Computed values

formula; space group; theory; remark; result
FeCoNi2B4; Pm; MACE-MPA-0 (machine-learned potential); -; "Voigt–Reuss–Hill shear modulus 111.9 GPa; Young's modulus (Voigt–Reuss–Hill average) 293.5 GPa; Poisson's ratio from the Hill-averaged bulk and shear moduli 0.311; aggregate compressional wave velocity VP 7.491 km/s; polycrystalline transverse sound velocity 3.923 km/s; Debye temperature (elastic) 657.0 K"
NbMoCdC; P-3m1; PET-OMAD-S (machine-learned potential); -; "Voigt–Reuss–Hill shear modulus 69.40 GPa; Young's modulus (Voigt–Reuss–Hill average) 179.3 GPa; c11 248.3 GPa; c12 100.6 GPa; c13 95.72 GPa; c33 214.3 GPa"
SrFe2O6; P63/mcm; N12; not the ground state; "Voigt–Reuss–Hill shear modulus 44.30 GPa; Young's modulus (Voigt–Reuss–Hill average) 117.3 GPa; c11 202.9 GPa; c12 104.8 GPa; c13 67.26 GPa; c33 143.2 GPa"
CrRu2Pt6; C2/m; MACE-MPA-0 (machine-learned potential); not the ground state; "Voigt–Reuss–Hill shear modulus 87.09 GPa; Young's modulus (Voigt–Reuss–Hill average) 234.3 GPa; Poisson's ratio from the Hill-averaged bulk and shear moduli 0.345; aggregate compressional wave velocity VP 4.567 km/s; polycrystalline transverse sound velocity 2.220 km/s; Debye temperature (elastic) 301.9 K"
MgCd2Hg2S5; C2/m; PET-OMAD-S (machine-learned potential); -; "Voigt–Reuss–Hill shear modulus 30.16 GPa; Young's modulus (Voigt–Reuss–Hill average) 79.50 GPa; Poisson's ratio from the Hill-averaged bulk and shear moduli 0.318; aggregate compressional wave velocity VP 4.051 km/s; polycrystalline transverse sound velocity 2.094 km/s; Debye temperature (elastic) 259.0 K"
Hf8Ta; I4/mmm; MACE-MPA-0 (machine-learned potential); -; "Voigt–Reuss–Hill shear modulus 22.57 GPa; Young's modulus (Voigt–Reuss–Hill average) 63.73 GPa; c11 166.5 GPa; c12 78.44 GPa; c13 115.2 GPa; c33 131.6 GPa"
PtAuSb2; P-3m1; PET-OMat-S (machine-learned potential); -; "Voigt–Reuss–Hill shear modulus 22.64 GPa; Young's modulus (Voigt–Reuss–Hill average) 62.66 GPa; c11 121.5 GPa; c12 74.32 GPa; c13 62.34 GPa; c33 172.5 GPa"
Mg2LuTaO6; R3; MACE-MPA-0 (machine-learned potential); -; "Voigt–Reuss–Hill shear modulus 82.86 GPa; Young's modulus (Voigt–Reuss–Hill average) 210.2 GPa; c11 271.7 GPa; c12 105.8 GPa; c13 91.47 GPa; c33 243.6 GPa"
CaSe2; C2/c; optB88-vdW; -; "Voigt–Reuss–Hill shear modulus 20.54 GPa; Young's modulus (Voigt–Reuss–Hill average) 53.56 GPa; Poisson's ratio from the Hill-averaged bulk and shear moduli 0.304; aggregate compressional wave velocity VP 4.160 km/s; polycrystalline transverse sound velocity 2.208 km/s"
PdNi2InSb; P3m1; MACE-MPA-0 (machine-learned potential); -; "Voigt–Reuss–Hill shear modulus 40.97 GPa; Young's modulus (Voigt–Reuss–Hill average) 109.4 GPa; c11 173.1 GPa; c12 114.2 GPa; c13 61.54 GPa; c33 180.9 GPa"
V5Mn4Cu; P4/mmm; MACE-MPA-0 (machine-learned potential); -; "Voigt–Reuss–Hill shear modulus 68.63 GPa; Young's modulus (Voigt–Reuss–Hill average) 183.8 GPa; c11 348.1 GPa; c12 138.2 GPa; c13 154.4 GPa; c33 196.1 GPa"
Nb4V4Ru4Al3Ga; P-43m; PET-OMat-S (machine-learned potential); -; "Voigt–Reuss–Hill shear modulus 86.45 GPa; Young's modulus (Voigt–Reuss–Hill average) 223.8 GPa; c11 270.6 GPa; c12 136.9 GPa; c44 102.7 GPa; Poisson's ratio from the Hill-averaged bulk and shear moduli 0.294"
Mg2Zn3Te2O3; P1; MACE-MPA-0 (machine-learned potential); -; "Voigt–Reuss–Hill shear modulus 24.28 GPa; Young's modulus (Voigt–Reuss–Hill average) 64.96 GPa; Poisson's ratio from the Hill-averaged bulk and shear moduli 0.338; aggregate compressional wave velocity VP 4.410 km/s; polycrystalline transverse sound velocity 2.183 km/s; Debye temperature (elastic) 279.1 K"
MgCd3Te4; P-43m; PET-OMat-S (machine-learned potential); -; "Voigt–Reuss–Hill shear modulus 12.41 GPa; Young's modulus (Voigt–Reuss–Hill average) 33.28 GPa; c11 44.70 GPa; c12 29.96 GPa; c44 17.59 GPa; Poisson's ratio from the Hill-averaged bulk and shear moduli 0.341"
LaFeGa5; P4/mmm; PET-OMat-S (machine-learned potential); not the ground state; "Voigt–Reuss–Hill shear modulus 50.04 GPa; Young's modulus (Voigt–Reuss–Hill average) 122.2 GPa; c11 142.9 GPa; c12 23.96 GPa; c13 48.36 GPa; c33 130.3 GPa"
Co2Pd3Pt4; C2/m; PET-OMat-S (machine-learned potential); -; "Voigt–Reuss–Hill shear modulus 71.84 GPa; Young's modulus (Voigt–Reuss–Hill average) 191.4 GPa; Poisson's ratio from the Hill-averaged bulk and shear moduli 0.332; aggregate compressional wave velocity VP 4.311 km/s; polycrystalline transverse sound velocity 2.161 km/s; Debye temperature (elastic) 295.2 K"
AgMnTiSe4; Imma; MACE-MPA-0 (machine-learned potential); -; "Voigt–Reuss–Hill shear modulus 13.29 GPa; Young's modulus (Voigt–Reuss–Hill average) 36.94 GPa; Poisson's ratio from the Hill-averaged bulk and shear moduli 0.390; aggregate compressional wave velocity VP 3.685 km/s; polycrystalline transverse sound velocity 1.563 km/s; Debye temperature (elastic) 185.1 K"
Ti3Co2Cu; P4/mmm; EAM (force field); -; "Voigt–Reuss–Hill shear modulus 31.38 GPa; Young's modulus (Voigt–Reuss–Hill average) 86.79 GPa; c11 131.7 GPa; c12 117.7 GPa; c13 121.3 GPa; c33 126.0 GPa"
V3Ru4Zn; R-3m; PET-OMat-S (machine-learned potential); -; "Voigt–Reuss–Hill shear modulus 98.04 GPa; Young's modulus (Voigt–Reuss–Hill average) 256.8 GPa; c11 366.6 GPa; c12 160.6 GPa; c13 149.9 GPa; c33 369.7 GPa"
Ni2PdIn2; P3m1; PET-OMat-S (machine-learned potential); -; "Voigt–Reuss–Hill shear modulus 31.11 GPa; Young's modulus (Voigt–Reuss–Hill average) 85.02 GPa; c11 148.3 GPa; c12 103.7 GPa; c13 63.15 GPa; c33 197.3 GPa"
Ga2AlAs3; Cm; PET-OMat-S+D3(BJ) (machine-learned potential); -; "Voigt–Reuss–Hill shear modulus 39.95 GPa; Young's modulus (Voigt–Reuss–Hill average) 100.4 GPa; Poisson's ratio from the Hill-averaged bulk and shear moduli 0.257; Vickers hardness (empirical model) 6.033 GPa; aggregate compressional wave velocity VP 5.079 km/s; polycrystalline transverse sound velocity 2.906 km/s"
PaRu2In; Fm-3m; PET-MAD-S 1.6 (machine-learned potential); -; "Voigt–Reuss–Hill shear modulus 49.35 GPa; Young's modulus (Voigt–Reuss–Hill average) 134.2 GPa; c11 209.1 GPa; c12 133.8 GPa; c44 59.17 GPa; Poisson's ratio from the Hill-averaged bulk and shear moduli 0.359"
Ti3CrC4; R-3m; SevenNet-0 (machine-learned potential); -; "Voigt–Reuss–Hill shear modulus 137.3 GPa; Young's modulus (Voigt–Reuss–Hill average) 354.9 GPa; c11 454.2 GPa; c12 183.4 GPa; c13 215.3 GPa; c33 430.2 GPa"
In4N2AsSb; P3m1; MACE-MPA-0 (machine-learned potential); -; "Voigt–Reuss–Hill shear modulus 12.63 GPa; Young's modulus (Voigt–Reuss–Hill average) 35.31 GPa; c11 71.67 GPa; c12 40.75 GPa; c13 53.30 GPa; c33 97.02 GPa"